DFT-r2SCAN run on Co2 Hf1 Mo1 Si2 [Pmc21, orthorhombic] finished: density of states within about 0.4 eV of the Fermi energy = 0.512 states/eV per atom
DFT-PBEsol run on Al3 N3 O4 Ta2 [I-4m2, tetragonal] finished: density of states within about 0.4 eV of the Fermi energy = 0.110 states/eV per atom
DFT-PBEsol run on Si7C6Ge [Cm] finished: density of states within about 0.4 eV of the Fermi energy = 0.162 states/eV per atom
PBE+D3(BJ) run on B5 N6 Sc1 [P-6m2, hexagonal], fixed AlB5N6 cell finished: density of states within about 0.4 eV of the Fermi energy = 0.100 states/eV per atom
WC run on V4AlC3 MAX phase, (0001) in-plane biaxial strain of +4.5% finished: density of states within about 0.4 eV of the Fermi energy = 0.564 states/eV per atom
DFT-PBE run on cubic perovskite BaFeO3, ferromagnetically ordered finished: density of states within about 0.4 eV of the Fermi energy = 0.239 states/eV per atom, spin polarisation near the Fermi level = -8.56 %, maximum spin magnetic moment on a single atom = 2.940 μ_B
DFT-PBE run on Ge1 Pd1 Pt5 Si5 [Pmm2, orthorhombic] finished: density of states within about 0.4 eV of the Fermi energy = 0.174 states/eV per atom
vdW-DF2 run on Ir3 O8 Ti1 [P2/m, monoclinic], +3% axial strain along [001] at fixed cross-section finished: density of states within about 0.4 eV of the Fermi energy = 0.472 states/eV per atom, E_strain = 8.286 meV/atom, stress along the uniaxial loading direction (positive for tension) = 7.586 GPa